Simulation summary

1. SbBN2 (R3): r2SCAN+D3(BJ) (remark: doubtful) hole mass (harmonic mean over directions) 3.672 m_e
2. cubic potassium antimonide, at 4 GPa: PBE+D3 (remark: doubtful) hole mass (harmonic mean over directions) 0.901 m_e
3. Bi2FeAlO6 (Pmm2), -1% biaxial strain in the (001) plane: LDA (remark: not the ground state; doubtful) hole mass (harmonic mean over directions) 5.284 m_e
4. bismuth arsenate (BiAsO<sub>4</sub>) (I4<sub>1</sub>/a), -1% biaxial strain in the (001) plane: GGA-PBE hole mass (harmonic mean over directions) 1.066 m_e, energy relative to the unstrained cell 1.966 meV/atom, mean in-plane stress, positive in tension -2.325 GPa